DFT results

| Crystal | System | Functional | Remark | O–Ir bond length [Å] | Distance from surface O to the bonded C atom of the adsorbate [Å] |
|---|---|---|---|---|---|
| Ir(111), with a quarter layer of O in fcc hollows (2×2) | surface O atom (bonded to Ir, and to C of the adsorbate; 0.8 Å above the adsorbate-free surface's top heavy atom) beside intact adsorbed CF3COOH, coverage 0.98 per nm² | r2SCAN+rVV10 | at best metastable, as a reacted form is lower; a bond of the surface opens | 2.03 | 1.32 |